Calculated properties

| formula | space group | functional | E_f [eV per atom] |
|---|---|---|---|
| orthorhombic Br3 Cs1 Cu2 | #63 | r²SCAN+rVV10 | -0.93 |
| orthorhombic B2 C6 Ca1 | #42 | DFT (r2SCAN) | -0.21 |
| Y2GaGe2 | Immm | DFT (r2SCAN) | -0.80 |
| tetragonal Ca1 Ga2 N4 Sn1 | #121 | DFT (r2SCAN) | -0.47 |
| rhombohedral O12 Os1 Sc6 | #148 | DFT (r2SCAN) | -3.27 |
| rhombohedral Ga1 La1 Se2 | #166 | r²SCAN+rVV10 | -1.43 |
| hexagonal Al1 Pd2 Y1 | #194 | DFT (r2SCAN) | -0.96 |
| cubic Rh1 Sr2 | #225 | DFT (r2SCAN) | -0.11 |